[DFT-PBE] double perovskite Ba2EuNbO6 in Fm-3m: E_form = -2.89 eV atom⁻¹
[DFT-r2SCAN] MgAu2O4 in I4_1: E_form = -0.97 eV atom⁻¹
[r²SCAN+U] Tl2CrCl4 in Cmce: E_form = -1.27 eV atom⁻¹
[DFT-r2SCAN] K3ZnH5 in I4/mcm: E_form = -0.32 eV atom⁻¹
[r²SCAN+rVV10] RaAg4Sn2Sb2 in I4/mmm: E_form = -0.20 eV atom⁻¹
[DFT-PBE] Bi2TeO6 in P21/c: E_form = -1.12 eV atom⁻¹
[HSE06+D3] MgBrCl in P3m1: E_form = -1.89 eV atom⁻¹
[r²SCAN+rVV10] Cd(OH)Cl·4H2O in P1: E_form = -1.10 eV atom⁻¹
[r²SCAN+rVV10] RbYbI3 in Pnma: E_form = -1.75 eV atom⁻¹
[r²SCAN+U] Rb2CeF6 in Cmcm: E_form = -3.64 eV atom⁻¹
[r²SCAN+U] RbCrF6 in R-3: E_form = -2.62 eV atom⁻¹
[DFT-r2SCAN] TiCrH4 in R-3m, nonmagnetic calculation: E_form = -0.18 eV atom⁻¹
[DFT-r2SCAN] Mg2MnH7 in P-42_1m: E_form = -0.21 eV atom⁻¹
[DFT-r2SCAN] hexagonal samarium(III) oxide in P-3m1: E_form = -3.71 eV atom⁻¹; vs observed: Sm2O3 (monoclinic, C2/m): formation enthalpy = -1823 kJ/mol (298 K)
[DFT-PBE] RbCu2TaTe4 in Ama2: E_form = -0.46 eV atom⁻¹
[DFT-r2SCAN] MnAu2 in Pnma: E_form = -0.25 eV atom⁻¹